DFT results

With PBEsol0, we obtain for RbLiZnS2 (space group I-4m2) a calculated VBM–CBM gap of 4.39 eV.
Calculations on AlMnPd6 intermetallic (space group P4/mmm, no. 123) with PBEsol+SOC yield a calculated VBM–CBM gap of 0.00 eV.
Calculations on BeGa2Te4 (space group I-4) with PBEsol+D3(BJ) yield a calculated VBM–CBM gap of 0.96 eV.
Calculations on ErTl3 intermetallic (space group Pm-3m, no. 221) with PBEsol+U yield a calculated VBM–CBM gap of 0.00 eV.
With DFT (PBEsol), we obtain for ErZrCo2 intermetallic (space group P4/mmm, no. 123) a calculated VBM–CBM gap of 0.00 eV.
Calculations on Li3PTe2S2 (space group Pc, no. 7) with DFT (PBEsol) yield a calculated VBM–CBM gap of 1.27 eV.
Calculations on Ti5In4Al (space group P4/mmm) with DFT (PBEsol) yield a calculated VBM–CBM gap of 0.00 eV.
Calculations on the manganese nitride Mn8N (space group Fm-3m, no. 225) with DFT (r2SCAN) (remark: doubtful) yield a calculated VBM–CBM gap of 0.00 eV.
Measurements on unstrained Sc2O3 (Ia-3) find a band gap of 5.7 eV. Calculations on the scandium oxide Sc2O3 (space group Pbca, no. 61) (+2.4% isotropic strain within the (100) plane) with r2SCAN+D3(BJ) yield a calculated VBM–CBM gap of 4.42 eV.
With hybrid DFT (HSE06), we obtain for ordered Ir2Mg0.5Zn0.5Hf (space group I4/mmm, no. 139) (in the unit cell of Ir4MgZnAl2) a calculated VBM–CBM gap of 0.00 eV.
Calculations on C30H12S4 (space group P-1, no. 2) with PBE0 yield a calculated VBM–CBM gap of 2.06 eV.
Calculations on V2Ti4C3N3 (space group P3m1) with hybrid DFT (HSE06) yield a calculated VBM–CBM gap of 0.00 eV.
Calculations on Ca6SnSiNF (space group F-43m, no. 216) with HISS yield a calculated VBM–CBM gap of 0.86 eV.
Calculations on ZrP2O6F2 (space group P-3m1, no. 164) with HSE06+D3 yield a calculated VBM–CBM gap of 6.09 eV.
With r2SCAN+rVV10, we obtain for the palladium lead chloride PdPbCl6 (space group R-3m, no. 166) a calculated VBM–CBM gap of 0.92 eV.
Calculations on RbKN6 (space group I422) with evGW0@r2SCAN yield a calculated VBM–CBM gap of 7.40 eV.
Calculations on MgCdZn2Se2S2 (space group Cm) with hybrid DFT (HSE06) yield a calculated VBM–CBM gap of 2.46 eV.
With hybrid DFT (HSE06), we obtain for ordered Hg0.25Cd0.75S0.75Te0.25 (space group R3m, no. 160) a calculated VBM–CBM gap of 0.22 eV.
Calculations on C10H14N4NiO10 (space group P-1, no. 2) (pressure: 6 GPa) with vdW-DF-cx yield a calculated VBM–CBM gap of 1.35 eV.
With hybrid DFT (HSE06), we obtain for Ni2Cu4Al9 intermetallic (space group P-3m1, no. 164) (pressure: 5 GPa) a calculated VBM–CBM gap of 0.00 eV.
With WC, we obtain for Mo3Al2 intermetallic (space group P4/mbm, no. 127) a calculated VBM–CBM gap of 0.00 eV.
Calculations on CuNCO (space group P21/m, no. 11) (-1.5% isotropic strain within the (001) plane) with DFT-LDA yield a calculated VBM–CBM gap of 3.03 eV.
Calculations on Mn3Co2Ni7 (space group Pmmm) with DFT-LDA yield a calculated VBM–CBM gap of 0.00 eV.
Calculations on Pd2AlPb3 intermetallic (space group Fmm2, no. 42) with DFT (PBEsol) yield a calculated VBM–CBM gap of 0.00 eV.